Simulation summary

compound, space group, system, method, remark, result
Li₂CN₂ (100), #139, 5.5 Å thick film, PET-OMAD-S (machine-learned potential), -, specific surface energy 0.39 J m-2
1T-NbSe2, P-3m1, "Pb substituting for Nb, 25% Pb", SOGGA, -, DOS near EF (about ±0.4 eV) 0.412 states/eV per atom
Sc3Sb2S, P-3m1, -, DFT-PBEsol, -, computed band gap 0.00 eV
La2CuAl3, P63/mmc, "neutral Cu vacancy, 36-atom cell, from the pure elements", SG4, doubtful: it includes the strain energy of another functional's geometry, E_f 1.70 eV